First-principles data

Within DFT (r2SCAN), V2MoRh3 (#123) is found to have a CIE 1976 lightness of 86, a CIELAB a* of -1, a colour coordinate b* of 1 and a C*ab of 1.